Simulation summary

formula & space group & case & theory & third- to second-order force ratio F3/F2 in percent at classical thermal displacements & percent of heat-carrying phonon scattering due to four-phonon processes & percentage contribution of tunneling to thermal conductivity \\
\hline
calcium antimonide & P-3m1 & at 300 K & r²SCAN+rVV10 & 19 & 10 & 6 \\
Sr3MgGeN4 & Pnna & at 600 K & r2SCAN meta-GGA & 22 & 8 & 23 \\
copper manganese hafnium sulfide (Cu2MnHfS4) & I-42m & at 300 K & r2SCAN meta-GGA & 22 & 31 & 4 \\
indium(III) selenide & Cc & at 600 K & r²SCAN+rVV10 & 27 & 25 & 13 \\
barium strontium uranium oxide (Ba2SrUO6) & P21/c & at 300 K & r2SCAN meta-GGA & 15 & 17 & 19 \\
cesium lanthanum sulfide (CsLaS2) & R-3m & at 300 K & r²SCAN+rVV10 & 22 & 11 & 2 \\
LaAl(PO4)2 & P-3 & at 300 K & r2SCAN meta-GGA & 12 & 17 & 16 \\
silver zinc palladium fluoride (AgZnPdF6) & C2/c & at 300 K & r2SCAN meta-GGA & 23 & 14 & 26 \\
magnesium niobium nitride (Mg2NbN3) & C2/c & at 300 K & r2SCAN meta-GGA & 13 & 4 & 2 \\
Sr2Ag(BO3)2 & C2/m & at 600 K & r2SCAN meta-GGA & 21 & 25 & 29 \\
Ga3O3(AsO4) & R3m & at 300 K & r2SCAN meta-GGA & 15 & 22 & 9 \\
gadolinium bismuth oxide (GdBiO4) & C2/c & at 300 K & r2SCAN meta-GGA & 16 & 5 & 7 \\
X1-gadolinium oxyorthosilicate & - & at 600 K & r2SCAN meta-GGA & 19 & 28 & 56 \\
potassium copper niobium selenide (K2CuNbSe4) & Fddd & at 300 K & r²SCAN+rVV10 & 21 & 19 & 17 \\
palladium vanadium sulfide (Pd3V2S8) & P-3m1 & at 600 K & r²SCAN+rVV10 & 25 & 16 & 8 \\
barium lanthanum chromium oxide (BaLa2Cr2O7) & I4/mmm & at 600 K & r²SCAN+U & 18 & 16 & 15 \\